| Formula | Space group | Theory | Remark | ΔEf [eV/atom] |
|---|---|---|---|---|
| Pt2Se3Te | P3m1 | r2SCAN+rVV10 | - | -0.42 |
| HfSnS4 | C2/c | DFT-LDA | doubtful: it includes the strain energy of another functional's geometry | -1.03 |